Q: What does WC give for NiPd3Au2Zn2 (Fmmm) (remark: doubtful: it includes the strain energy of another functional's geometry)?
A: The alloy formation enthalpy from the P4/mmm parent compounds Ni2AuZn and Pd2AuZn is 17.69 meV per atom.